| crystal | symmetry | theory | surface energy σ [J/m2] |
|---|---|---|---|
| CdP2O6N2H6(01-11) | P-3, no. 147 | r²SCAN+D4 | 0.41 |
| LiPb3SiSe4Cl3(10-10) | P6_3, no. 173 | r²SCAN | 0.21 |